Calculated properties

An O atom (bonded to 1 In and 3 Zn; 3.28 Å from the defect) at an O vacancy holding one H (charge -1; as H on metal; the missing O was bonded to 3 In; nearest metals In at 1.6 Å, In at 1.9 Å, In at 2.1 Å, Zn at 3.0 Å and Zn at 3.3 Å) in low-density amorphous structure of InGaZnO4 at 4.75 grams per cubic centimetre was studied in LAK on r2SCAN geometries (remark: such values missed their lab check; a learned potential made the glass; it may ionize in a larger cell; metals trap two of the electrons, and in HSE06 such forms are almost never as stable as charge +1), where its C_Q (e²qQ/h) of ¹⁷O equals 2.26 MHz.